Simulation summary

[HSE06 hybrid DFT] C (Fd-3m), Br on C's site: d_NN(Br–C) at q = +3 = 1.83 Å, displacement of Br from the lattice site in charge state +3 = 0.01 Å, d_NN(Br–C) at q = +2 = 1.82 Å, displacement of Br from the lattice site in charge state +2 = 0.12 Å, d_NN(Br–C) at q = +1 = 1.83 Å, displacement of Br from the lattice site in charge state +1 = 0.28 Å